First-principles data

An O vacancy holding one H (charge 0; as H on metal; the missing O was bonded to 2 Ga; nearest metals Ga at 1.7 Å, Ga at 2.1 Å, Ga at 2.7 Å, Zn at 2.8 Å and Zn at 3.1 Å) in a-In–Ga–Zn–O with cation ratio In:Ga:Zn = 1:4:1 was studied in HSE06 (remark: not checked against measurements; a learned potential made the glass; it may ionize in a larger cell), where its excess energy over the mean of the next higher and next lower charge states (positive means never the ground state) equals 0.82 eV.
Within HSE06, an O vacancy with one H 3.5 Å away (charge 0; as H on metal; the missing O was bonded to 1 Ga and 3 Zn; the metals nearest to the vacant site are Zn at 1.6 Å, Zn at 2.0 Å, Zn at 2.0 Å, Zn at 2.2 Å and Zn at 3.2 Å) in a-In–Ga–Zn–O with cation ratio In:Ga:Zn = 2:1:3 (remark: not checked against measurements; a learned potential made the glass; a separate and much higher structure than the next lower charge's) is found to have an excess energy over the mean of the next higher and next lower charge states (positive means never the ground state) of 2.28 eV.
Within HSE06, an O vacancy with one H 3.6 Å away (charge 0; as H on metal; the missing O was bonded to 1 Ga and 3 Zn; the metals nearest to the vacant site are Zn at 1.4 Å, Ga at 1.8 Å, Ga at 3.2 Å, Zn at 3.4 Å and Ga at 3.6 Å) in a-In–Ga–Zn–O with cation ratio In:Ga:Zn = 1:3:2 (remark: not checked against measurements; a learned potential made the glass) is found to have an excess energy over the mean of the next higher and next lower charge states (positive means never the ground state) of 1.99 eV.
Within HSE06, an O vacancy holding one H (charge 0; as H on metal; the missing O was bonded to 4 Zn; nearest metals Zn at 1.8 Å, Zn at 1.9 Å, Zn at 2.1 Å, Zn at 2.4 Å and Zn at 3.6 Å) in Ga-Zn-O in the amorphous phase (Ga:Zn at. ratio 1:5) (remark: not checked against measurements; a learned potential made the glass) is found to have an excess energy over the mean of the next higher and next lower charge states (positive means never the ground state) of 0.52 eV.
An O vacancy (charge +1; the missing O was bonded to 2 Ga and 2 Zn; nearest metals Zn at 1.8 Å, Zn at 1.8 Å, Ga at 2.1 Å, Ga at 2.4 Å and Ga at 3.5 Å) in Ga-Zn-O in the amorphous phase (Ga:Zn at. ratio 2:1) was studied in HSE06 (remark: not checked against measurements; a learned potential made the glass), where its excess energy over the mean of the next higher and next lower charge states (positive means never the ground state) equals 0.62 eV.
Within HSE06, an O vacancy holding one H (charge 0; as H on metal; the missing O was bonded to 1 In, 2 Ga and 1 Zn; nearest metals Ga at 1.8 Å, In at 1.9 Å, Zn at 2.6 Å, Ga at 2.6 Å and In at 3.6 Å) in a-In–Ga–Zn–O with cation ratio In:Ga:Zn = 1:2:1 (remark: not checked against measurements; a learned potential made the glass) is found to have an excess energy over the mean of the next higher and next lower charge states (positive means never the ground state) of 1.42 eV.
An O vacancy holding one H (charge 0; as H on metal; the missing O was bonded to 3 In; nearest metals In at 2.1 Å, In at 2.1 Å, In at 3.1 Å, In at 3.7 Å and Ga at 3.7 Å) in a-In–Ga–Zn–O with cation ratio In:Ga:Zn = 10:1:1 was studied in HSE06 (remark: not checked against measurements; a learned potential made the glass; it may ionize in a larger cell), where its excess energy over the mean of the next higher and next lower charge states (positive means never the ground state) equals 0.54 eV.
Within HSE06, interstitial H (charge 0; as H on metal; nearest metals Zn at 2.0 Å, Ga at 2.5 Å, Zn at 2.6 Å, Ga at 2.8 Å and Ga at 3.2 Å) in InGaZnO4 (amorphous) (remark: not checked against measurements; a learned potential made the glass; the structure isn't a minimum in HSE06) is found to have an energy relative to the average of the two neighboring charge states, positive if this configuration is never stable, with only the hydride counted at -1 of 2.28 eV.
Within HSE06, an O vacancy (charge +1; the missing O was bonded to 1 In and 2 Zn; nearest metals Zn at 1.7 Å, Zn at 2.2 Å, In at 2.2 Å, Zn at 2.8 Å and In at 3.2 Å) in a-In–Ga–Zn–O with cation ratio In:Ga:Zn = 1:1:2 (remark: not checked against measurements; a learned potential made the glass; it may ionize in a larger cell) is found to have an excess energy over the mean of the next higher and next lower charge states (positive means never the ground state) of 0.48 eV.